Compound	Space group	Theory	Result
monoclinic As$_{4}$O$_{5}$Cl$_{2}$	P2$_{1}$/c, No. 14	r²SCAN+rVV10	EFG V$_{zz}$ (Cl) 19.9 ×10²¹ V/m²; η$_{Q}$(Cl) 0.18; magnitude of e²qQ/h at the Cl site 39.3 MHz; maximum chlorine nuclear quadrupole resonance (NQR) frequency 19.8 MHz
tetragonal MoIrGa	I4mm, No. 107	r2SCAN meta-GGA	magnitude of e²qQ/h at the Ga site 22.4 MHz; maximum gallium nuclear quadrupole resonance (NQR) frequency 11.2 MHz
monoclinic Na3RuCl7	Cm, no. 8	r²SCAN+rVV10	electron effective mass m$_{e}$* along the a direction 3.1 m_0; electron mass parallel to the b-axis 5.7 m_0
orthorhombic LaY$_{4}$Se$_{6}$	Cmcm, No. 63	r²SCAN+rVV10	average net Bader charge per La atom 1.80 e; average net Bader charge per Y atom 1.76 e; average net Bader charge per Se atom -1.48 e
monoclinic Na$_{2}$PaNpTe$_{4}$	P2/m, No. 10	r²SCAN+rVV10	average Bader volume of Na 10.0 Å3; average Bader volume of Pa 24.4 Å3; average Bader volume of Np 24.0 Å3; average Bader volume of Te 46.9 Å3
NiAs-type AlP	-	r2SCAN meta-GGA	elastic stiffness C11 203 GPa; elastic stiffness C12 77.9 GPa; elastic stiffness C13 54.4 GPa; elastic stiffness C33 245 GPa; elastic stiffness C44 40.2 GPa
triclinic C$_{15}$H$_{12}$O$_{5}$	P$\bar{1}$, No. 2	r²SCAN+rVV10	cell volume per atom 9.0 Å^3/atom
La2Zn2Si	C2/m	r2SCAN meta-GGA	ρλ along the worst axis 30.6 ×10⁻¹⁶ Ω m²
tetragonal MgHfZrIn	P4/nmm, No. 129	r2SCAN meta-GGA	ε″ (interband, 3 eV) 11; ε″ (interband, 5 eV) 6.9
orthorhombic Sc$_{2}$ZrRu	Imm2, No. 44	r2SCAN meta-GGA	average net Bader charge per Sc atom 1.26 e; average net Bader charge per Zr atom 0.04 e; average net Bader charge per Ru atom -2.56 e
hexagonal LaScNiP$_{2}$	P6$_{3}$mc, No. 186	r2SCAN meta-GGA	average net Bader charge per La atom 1.60 e; average net Bader charge per Sc atom 1.65 e; average net Bader charge per Ni atom -0.31 e; average net Bader charge per P atom -1.47 e
tetragonal Fe$_{2}$GaSi	P4/mmm, No. 123	r²SCAN + spin-orbit coupling	Fe orbital moment for magnetization along the c axis 0.007 μ_B; orbital moment of Fe for a-axis magnetisation 0.008 μ_B
SrCa2PuTe4	P2/m	r²SCAN+rVV10	nearest-neighbour Ca–Te distance 3.16 Å; nearest-neighbour Pu–Te distance 3.22 Å; nearest-neighbour Sr–Te distance 3.27 Å
monoclinic C$_{4}$H$_{2}$Cl$_{2}$N$_{4}$O$_{3}$	P2$_{1}$/c, No. 14	r²SCAN+rVV10	calculated band gap 3.30 eV
cubic Fr$_{2}$AgBiF$_{6}$	Fm$\bar{3}$m, No. 225	r2SCAN meta-GGA	formation energy from the elements -2.45 eV atom⁻¹
monoclinic SrZnCmRuO$_{6}$	Pc, No. 7	r2SCAN meta-GGA	splitting between the top valence band and the next same-spin band 0.00 eV
monoclinic ZrV$_{2}$Te$_{6}$	C2/m, No. 12	r²SCAN+rVV10	band center ε_5p − E$_{F}$ of occupied Te states -2.57 eV
orthorhombic Ti$_{3}$Zn$_{2}$Al$_{2}$	Immm, No. 71	r2SCAN meta-GGA	partial DOS of Ti 3d states at E$_{F}$ per eV and Ti atom 0.97; partial DOS of Zn 3d states at E$_{F}$ per eV and Zn atom 0.015; partial DOS of Al 3p states at E$_{F}$ per eV and Al atom 0.14
monoclinic C$_{18}$H$_{18}$O	P2$_{1}$, No. 4	r²SCAN+rVV10	cell volume per atom 9.0 Å^3/atom
LaIrSi	P21/c	r2SCAN meta-GGA	formation energy from the elements -1.05 eV atom⁻¹
orthorhombic Mg$_{3}$Ag$_{2}$Ga$_{2}$	Immm, No. 71	r2SCAN meta-GGA	formation energy from the elements -0.14 eV atom⁻¹
monoclinic SrMoO$_{3}$	P2$_{1}$/m, No. 11	r²SCAN+U	elastic stiffness C46 -3.9 GPa
orthorhombic KPdPaS$_{3}$	Cmcm, No. 63	r²SCAN shifted to the HSE06 gap	index of refraction along a at a wavelength of 589 nm 2.99; b-axis refractive index at 589 nm 2.57; refractive index for 589 nm light polarised parallel to the c-axis 4.57
trigonal V$_{4}$Al$_{2}$CN	P$\bar{3}$m1, No. 164	r2SCAN meta-GGA	absorption cross section per particle volume (C$_{abs}$/V) for a small sphere immersed in water, 400 to 700 nm 11 μm²/μm³; absorption cross section per particle volume (C$_{abs}$/V) for a small sphere immersed in water, 700 to 1350 nm 6.9 μm²/μm³